Calculated properties

* BiRuO5 (P1): r²SCAN+rVV10 energy above hull (E_hull) 159 meV atom⁻¹, energy of cohesion 4.28 eV atom⁻¹, ρ_calc 5.87 g cm⁻³, formation energy with SOC -0.856 eV atom⁻¹
* uranyl chloride (UO₂Cl₂) (Pnma): r2SCAN meta-GGA energy above hull (E_hull) 0.0 meV atom⁻¹, energy of cohesion 5.37 eV atom⁻¹, ρ_calc 5.25 g cm⁻³, formation energy with SOC -2.640 eV atom⁻¹; vs observed: density 5.28 g/cm³, formation enthalpy -1242.6 kJ/mol (powder, measured at 323.15 K, corrected to 298.15 K, solution calorimetry)
* Ca₃Ta₂O₈ (C2/c): r2SCAN meta-GGA energy above hull (E_hull) 58 meV atom⁻¹, energy of cohesion 6.73 eV atom⁻¹, ρ_calc 5.55 g cm⁻³, formation energy with SOC -3.277 eV atom⁻¹
* Nd₄O₄Se₃ (Amm2): r2SCAN meta-GGA (remark: 4f levels left out) energy above hull (E_hull) 0.0 meV atom⁻¹, ρ_calc 6.60 g cm⁻³; vs observed: density 6.86 g/cm³ (X-ray density)
* Cr₂VS₄ (C2/m): r2SCAN meta-GGA energy above hull (E_hull) 0.0 meV atom⁻¹, energy of cohesion 4.51 eV atom⁻¹, ρ_calc 4.01 g cm⁻³
* GeOSe (P2₁/c): r²SCAN+rVV10 energy above hull (E_hull) 104 meV atom⁻¹, energy of cohesion 4.20 eV atom⁻¹, ρ_calc 4.27 g cm⁻³
* Rb₂Zn₃O₄ (C2/c): r2SCAN meta-GGA energy above hull (E_hull) 0.0 meV atom⁻¹, energy of cohesion 3.48 eV atom⁻¹, ρ_calc 5.15 g cm⁻³
* CaMoF6 (R-3): r²SCAN+U energy above hull (E_hull) 0.0 meV atom⁻¹, ρ_calc 3.18 g cm⁻³